First-principles data

- In-Ga-Zn oxide (amorphous, 2:2:1 metal atomic ratio), In atom (bonded to 6 O at 2.08 to 2.26 Å), defect-free, quenched sample 2: LAK on r2SCAN geometries (remark: such values missed their lab check, which had only other elements; a learned potential made the glass) quadrupole coupling C_Q of ¹¹⁵In -242 MHz
- low-density amorphous InGaZnO4 (5.53 g/cm³), In atom (bonded to 5 O at 2.05 to 2.30 Å), defect-free, quenched sample 2: LAK on r2SCAN geometries (remark: such values missed their lab check, which had only other elements; a learned potential made the glass) quadrupole coupling C_Q of ¹¹⁵In -205 MHz